HSE06 on r2SCAN geometries run on a-InGaZnO4 (low density, 5.24 g/cc), Zn atom (neighbours O at 1.85, 1.86 and 2.00 Å; nearest metal Ga at 2.72 Å; 4.1 Å from the defect) at an O vacancy (charge +1; the missing O was bonded to 1 In, 1 Ga and 1 Zn; nearest metals In at 1.8 Å, Zn at 2.1 Å, Ga at 2.8 Å, In at 3.0 Å and Ga at 3.3 Å) (remark: not checked against measurements; a learned potential made the glass; the isotropic part lacks core polarization; this form is never the stable one in HSE06) finished: isotropic value of the ⁶⁷Zn hyperfine A tensor = 21.5 MHz, ⁶⁷Zn hyperfine tensor eigenvalue closest to zero = 21.0 MHz, principal ⁶⁷Zn HFCC (middle in magnitude) = 21.1 MHz, ⁶⁷Zn hyperfine tensor eigenvalue of greatest magnitude = 22.5 MHz